Simulation summary

Crystal  Symmetry  Case  Theory  Remark  Result
monoclinic ZrO2  P21/c  C on O's site next to F on O's site, charge -1, on the O site with 4 Zr at 2.15 to 2.27 Å and the O site with 3 Zr at 2.05 to 2.16 Å, atom: Zr with 5 O at 2.08 to 2.29 Å, 1 C at 2.12 Å and 1 F at 2.35 Å, 2.1 Å from the defect  PBEsol ΔSCF on r2SCAN geometries  such values missed their lab check, which had only other elements  core-level Zr 3d binding-energy shift (relative to the perfect crystal) -1.06 eV
HfZrO4  Pc  vacancy of O, polar orthorhombic phase, Hf and Zr in alternate (001) planes, charge 0, on the O site with 2 Hf at 2.12 to 2.24 Å and 2 Zr at 2.15 to 2.26 Å, atom: Zr with 6 O at 2.05 to 2.24 Å, 2.1 Å from the defect  HSE06 ΔSCF on r2SCAN geometries  such values missed their lab check, which had only other elements  core-level Zr 3d binding-energy shift (relative to the perfect crystal) -1.25 eV
bilayer of a-Hf₀.₅Zr₀.₅O₂ on top of a-SiO₂  -  Zr atom (bonded to 6 O at 1.95 to 2.22 Å; 1.3 Å into the amorphous Hf0.5Zr0.5O2 from the interface) in a stack  PBEsol ΔSCF on HSE06 geometries  atoms' shifts narrowly missed their lab check; one small model of the interface  core-level Zr 3d binding-energy shift (relative to the mean line inside the amorphous Hf0.5Zr0.5O2) -0.14 eV; initial-state part of the Zr 3d shift (relative to the mean line inside the amorphous Hf0.5Zr0.5O2) -0.36 eV; final-state (screening) part of the Zr 3d shift (relative to the mean line inside the amorphous Hf0.5Zr0.5O2) 0.22 eV